Calculated properties

When a shorted capacitor of polar (Pca21) Hf0.5Zr0.5O2 (001) on Ti-ended TiN(111) and under Ta(110) (8 cation planes thick, ordered alloy, rock-salt TiN and bcc Ta strained to fit the film, abrupt single-domain model, polarization counted from cubic fluorite, polarized toward the top interface, at the interface that the polarization points toward) is calculated with r2SCAN+rVV10 (remark: not checked against measurements), the Hf(film)–Ta(electrode) contacts per unit interface area is 18.9 per nm², the minimum d(Hf–Ta) across the interface (film Hf, electrode Ta) is 2.96 angstrom and the mean interfacial bond length between film Hf and electrode Ta is 3.51 angstrom.